Task: estimate the r²SCAN+rVV10 with HSE06 band edges result for monolayer MoTe2 supported on NiTe2 (remark: this method failed a lab check: a barrier's change between two contacts, against spectra).
Answer: electron injection barrier 0.725 eV and hole injection barrier 0.650 eV

Task: estimate the r²SCAN+rVV10 with HSE06 band edges result for MgO(100) covered by V2B3(010), lattice match 2 (remark: this method failed a lab check: a barrier's change between two metals on one substrate).
Answer: electron injection barrier 2.28 eV and hole injection barrier 4.41 eV

Q: What does r²SCAN+rVV10 with HSE06 band edges give for MgO(100) covered by MgAu(110), lattice match 2 (remark: this method failed a lab check: a barrier's change between two metals on one substrate)?
A: The electron injection barrier is 3.34 eV and the hole injection barrier is 3.35 eV.

Q: What does r²SCAN+rVV10 with HSE06 band edges give for Sr3SiO(010) covered by In(110), lattice match 2 (remark: this method failed a lab check: a barrier's change between two metals on one substrate)?
A: The electron injection barrier is 0.681 eV and the hole injection barrier is 0.00182 eV.

Q: What does r²SCAN with HSE06 band edges give for an Ag contact to BeTe(110) (remark: this method failed a lab check: a barrier's change between two contacts on one III–V crystal; this method failed a lab check: a barrier's change between two nitrides or other such compounds on Si or Ge)?
A: The electron injection barrier is 1.88 eV and the hole injection barrier is 0.527 eV.

Task: estimate the r²SCAN with HSE06 band edges result for a Ni2Si contact to ZnTe(001) (remark: this method failed a lab check: a barrier's change between two contacts on one III–V crystal; this method failed a lab check: a barrier's change between two nitrides or other such compounds on Si or Ge).
Answer: electron injection barrier 1.36 eV and hole injection barrier 0.600 eV

Task: estimate the r²SCAN with HSE06 band edges result for a TiN contact to CdSe(000-1) (remark: this method failed a lab check: a barrier's change between two contacts on one III–V crystal; this method failed a lab check: a barrier's change between two nitrides or other such compounds on Si or Ge).
Answer: electron injection barrier 0.663 eV and hole injection barrier 0.752 eV

Task: estimate the r²SCAN with HSE06 band edges result for Co on ZnS(110) (remark: this method failed a lab check: a barrier's change between two contacts on one III–V crystal; this method failed a lab check: a barrier's change between two nitrides or other such compounds on Si or Ge).
Answer: electron injection barrier 1.34 eV and hole injection barrier 2.02 eV

Q: What does r²SCAN+rVV10 with HSE06 band edges give for NaBr(100) covered by VN(100) (remark: this method failed a lab check: a barrier's change between two metals on one substrate)?
A: The electron injection barrier is 1.57 eV and the hole injection barrier is 3.77 eV.

Task: estimate the r²SCAN+rVV10 with HSE06 band edges result for B6O(0001) covered by Al(111), lattice match 2 (remark: this method failed a lab check: a barrier's change between two metals on one substrate).
Answer: electron injection barrier 0.0283 eV and hole injection barrier 2.78 eV

Q: What does r²SCAN+rVV10 with HSE06 band edges give for MgBr2(0001) covered by LaZn5(10-10) (remark: this method failed a lab check: a barrier's change between two metals on one substrate)?
A: The electron injection barrier is 1.17 eV and the hole injection barrier is 4.29 eV.

Task: estimate the r²SCAN+rVV10 with HSE06 band edges result for AlF3(0001) covered by LaMg3(111) (remark: this method failed a lab check: a barrier's change between two metals on one substrate).
Answer: electron injection barrier 2.36 eV and hole injection barrier 8.38 eV

Q: What does r²SCAN+rVV10 with HSE06 band edges give for P63/mmc Ti2AlC(0001) on P-3m1 MgO2H2(0001) (remark: this method failed a lab check: a barrier's change between two metals on one substrate)?
A: The electron injection barrier is 3.10 eV and the hole injection barrier is 3.44 eV.

Q: What does r²SCAN with HSE06 band edges give for a NiGe contact to GaP(110) (remark: this method failed a lab check: a barrier's change between two contacts on one III–V crystal; this method failed a lab check: a barrier's change between two nitrides or other such compounds on Si or Ge)?
A: The electron injection barrier is 1.31 eV and the hole injection barrier is 0.920 eV.

Task: estimate the r²SCAN with HSE06 band edges result for Be on GaP(110) (remark: this method failed a lab check: a barrier's change between two contacts on one III–V crystal; this method failed a lab check: a barrier's change between two nitrides or other such compounds on Si or Ge).
Answer: electron injection barrier 0.908 eV and hole injection barrier 1.33 eV

Q: What does r²SCAN+rVV10 with HSE06 band edges give for Sc(0001)/β-YF3-type YF3(111)?
A: The electron injection barrier is 2.71 eV.